MoPt (No. 51), +2.4% shear, axes [010] and [001] by PBEsol => frequency of the lowest Γ-point optical mode (negative values denote imaginary frequencies) 95.47 cm-1
antifluorite Li2Te, -0.5% (001) biaxial strain by rev-vdW-DF2 => frequency of the lowest Γ-point optical mode (negative values denote imaginary frequencies) 250.2 cm-1
LaZn2Al2 (No. 139) by LDA => frequency of the lowest Γ-point optical mode (negative values denote imaginary frequencies) 96.47 cm-1
Hf3Ge3N8 (No. 166), +3% equibiaxial strain in (11-20), other strain components zero by r2SCAN => frequency of the lowest Γ-point optical mode (negative values denote imaginary frequencies) 35.50 cm-1, ε_∞ (isotropic average) 7.985, n_∞ (orientational average) 2.826
CdIn4P4Se (No. 160), +1.2% shear, axes [1-100] and [11-20] by r2SCAN => frequency of the lowest Γ-point optical mode (negative values denote imaginary frequencies) 32.61 cm-1
BFCl2 (No. 63), at 3 GPa by rVV10 => frequency of the lowest Γ-point optical mode (negative values denote imaginary frequencies) 59.54 cm-1
KLiMgTe2 (No. 156) by PET-OMAD-S+D3(BJ) (machine-learned potential) => frequency of the lowest Γ-point optical mode (negative values denote imaginary frequencies) 60.71 cm-1
cubic antiperovskite Ca3GeO by r2SCAN => frequency of the lowest Γ-point optical mode (negative values denote imaginary frequencies) 111.1 cm-1